DFT results

crystal; symmetry; system; functional; εzz (z normal to the (001) plane) [%]
CaZnO2 (calcium zinc oxide); P-4m2; biaxially strained by -0.75% in the (001) plane; DFT (PBEsol); 2.249
Cu2GaInSe4; I-4; -1.2% biaxial strain in the (001) plane; DFT (PBEsol); 1.518
TaAs; I41md; +1.6% biaxial strain in the (001) plane; DFT (PBEsol); -1.539
Co-Sn compound CoSn2; I4/mcm; biaxially strained by +1.5% in the (001) plane; DFT (PBEsol); -0.878
Fe2Ni4GeSi; P4/mmm; biaxially strained by -1% in the (001) plane; DFT (LDA); 1.243
MoSi2-type OsAl2; -; biaxially strained by -1.6% in the (001) plane; DFT (PBE); 1.198
Sc2AsPO8; I-4m2; biaxially strained by +1.5% in the (001) plane; DFT (r2SCAN); -0.853
SrCaPbTiO6; I-4; biaxially strained by -1.5% in the (001) plane; DFT (PBEsol); 1.060